{"formula": "amorphous SiO2 of ordinary density, built by bond switching", "case": "reaction Si-O + H2 → Si-H + H-O of one molecule with one Si-O bond, at one 1.61 Å bond picked as typical, with the attacked Si bonded to 4 O, and the leaving O to 2 Si at an angle of 146° to the bond", "xc": "r²SCAN+rVV10", "remark": "the glass is a bond-switching model", "ZPE correction to the energy of the reactant complex (relative to the isolated molecule and pristine glass) [eV]": 0.11, "ΔZPE‡ relative to the separated gas molecule and glass host [eV]": 0.13, "reaction-energy zero-point correction ΔZPE (free gas and pristine glass as reference) [eV]": 0.25}
{"formula": "Si₂₈B₂₄N₅₄C₈H₁₀ model of amorphous SiBCN with 8 at.% hydrogen", "case": "reaction B-C + HBr → B-Br + H-C of one molecule with one B-C bond, one representative bond, d(B–C) = 1.57 Å, attacked B bound to 2 N + 1 C, leaving C to 2 B + 2 Si, angles to the bond at C = 108°, 113°, 114°", "xc": "r²SCAN+rVV10", "remark": "the glass is a bond-switching model; this glass's gap and easiest reactions may be those of defects", "ZPE correction to the energy of the reactant complex (relative to the isolated molecule and pristine glass) [eV]": 0.08, "reaction-energy zero-point correction ΔZPE (free gas and pristine glass as reference) [eV]": 0.18}
{"formula": "amorphous GeSe2", "case": "reaction Ge-Se + HCl → Ge-Cl + H-Se of one molecule with one Ge-Se bond, at one 2.35 Å bond picked as typical, with the attacked Ge bonded to 4 Se, and the leaving Se to 2 Ge at an angle of 107° to the bond", "xc": "r²SCAN+rVV10", "remark": "a learned potential made the glass", "ZPE correction to the energy of the reactant complex (relative to the isolated molecule and pristine glass) [eV]": 0.04, "reaction-energy zero-point correction ΔZPE (free gas and pristine glass as reference) [eV]": 0.03}